Simulation summary

amorphous InGaZnO4 of low density (5.24 g/cm³), In atom (bonded to 4 O; to 5 O without the defect; 3.97 Å from the defect) at interstitial H (charge -1; as H on metal; nearest metals In at 1.7 Å, Ga at 2.7 Å, Zn at 3.0 Å, Zn at 3.3 Å and Ga at 3.5 Å) / r²SCAN (remark: such values missed their lab check, which had only other elements; a learned potential made the glass; usually not the lowest form at this charge) / quadrupole coupling C_Q of ¹¹⁵In -159 MHz / field-gradient asymmetry η 0.70
amorphous In2O3, In atom (bonded to 6 O at 2.09 to 2.41 Å), defect-free, quenched sample 1 / LAK on r2SCAN geometries (remark: such values missed their lab check, which had only other elements; a learned potential made the glass) / quadrupole coupling C_Q of ¹¹⁵In 261 MHz
amorphous In-Ga-Zn-O (In:Ga:Zn = 2:1:1), In atom (bonded to 5 O and 1 H; to 6 O without the defect; 2.19 Å from the defect) at an O vacancy holding one H (charge +1; as H on metal; the missing O was bonded to 2 In and 2 Zn; nearest metals Zn at 2.0 Å, In at 2.2 Å, In at 2.2 Å, Zn at 2.5 Å and Zn at 3.5 Å) / LAK on r2SCAN geometries (remark: such values missed their lab check, which had only other elements; a learned potential made the glass) / quadrupole coupling C_Q of ¹¹⁵In -262 MHz
amorphous In-Ga mixed oxide with a molar In-to-Ga ratio of 3:1, In atom (bonded to 5 O; 3.52 Å from the defect) at an O vacancy (charge 0; the missing O was bonded to 2 In and 1 Ga; nearest metals Ga at 1.6 Å, In at 2.0 Å, In at 2.2 Å, Ga at 3.0 Å and In at 3.5 Å) / r²SCAN (remark: such values missed their lab check, which had only other elements; a learned potential made the glass; the sign means little, as η is near 1) / quadrupole coupling C_Q of ¹¹⁵In -126 MHz / field-gradient asymmetry η 0.98
amorphous In-Ga-Zn-O (In:Ga:Zn = 4:2:3), In atom (bonded to 6 O; 3.09 Å from the defect) at interstitial H (charge +1; as a hydroxyl; nearest metals Ga at 2.3 Å, Zn at 2.4 Å, Ga at 2.8 Å, In at 3.1 Å and Zn at 3.2 Å) / r²SCAN (remark: such values missed their lab check, which had only other elements; a learned potential made the glass) / quadrupole coupling C_Q of ¹¹⁵In -144 MHz / field-gradient asymmetry η 0.75
amorphous In-Ga-Zn-O (In:Ga:Zn = 4:1:1), In atom (bonded to 5 O; 2.79 Å from the defect) at interstitial H (charge -1; as H on metal; nearest metals Zn at 1.8 Å, In at 1.8 Å, In at 2.8 Å, Ga at 2.9 Å and In at 3.0 Å) / LAK on r2SCAN geometries (remark: such values missed their lab check, which had only other elements; a learned potential made the glass; usually not the lowest form at this charge; the sign means little, as η is near 1) / quadrupole coupling C_Q of ¹¹⁵In -72 MHz
amorphous In-Ga-Zn-O (In:Ga:Zn = 3:1:2), In atom (bonded to 4 O and 1 H; to 5 O without the defect; 2.02 Å from the defect) at an O vacancy holding one H (charge +1; as H on metal; the missing O was bonded to 3 In and 1 Zn; nearest metals Zn at 1.8 Å, In at 2.1 Å, In at 2.5 Å, In at 2.6 Å and Zn at 3.6 Å) / HSE06 on r2SCAN geometries (remark: such values missed their lab check, which had only other elements; a learned potential made the glass) / quadrupole coupling C_Q of ¹¹⁵In 146 MHz
amorphous In-Ga-Zn-O (In:Ga:Zn = 3:1:1), In atom (bonded to 5 O; 3.22 Å from the defect) at an O vacancy holding one H (charge -1; as H on metal; the missing O was bonded to 2 In and 1 Zn; nearest metals In at 1.6 Å, In at 2.1 Å, In at 2.2 Å, Zn at 2.6 Å and Zn at 3.1 Å) / r²SCAN (remark: such values missed their lab check, which had only other elements; a learned potential made the glass; it may ionize in a larger cell; metals trap two of the electrons, and in HSE06 such forms are almost never as stable as charge +1) / quadrupole coupling C_Q of ¹¹⁵In -318 MHz / field-gradient asymmetry η 0.54
amorphous In-Ga-Zn-O (In:Ga:Zn = 10:1:1), In atom (bonded to 6 O at 2.12 to 2.44 Å), defect-free, quenched sample 2 / r2SCAN with semicore states (remark: such values missed their lab check, which had only other elements; a learned potential made the glass) / quadrupole coupling C_Q of ¹¹⁵In 184 MHz
amorphous In-Zn mixed oxide with a molar In-to-Zn ratio of 1:1, In atom (bonded to 5 O; 2.59 Å from the defect) at interstitial H (charge -1; as a hydroxyl; nearest metals Zn at 2.4 Å, Zn at 2.5 Å, In at 2.5 Å, In at 2.6 Å and In at 2.7 Å) / HSE06 on r2SCAN geometries (remark: such values missed their lab check, which had only other elements; a learned potential made the glass; it may ionize in a larger cell; metals trap two of the electrons, and in HSE06 such forms are almost never as stable as charge +1; includes a lasting rearrangement of the glass) / quadrupole coupling C_Q of ¹¹⁵In -140 MHz